DFT results

At the r2SCAN level, wurtzite MgSe in P63mc (+0.75% uniaxial strain along [1-100]) shows a mean transverse strain of -0.255 %.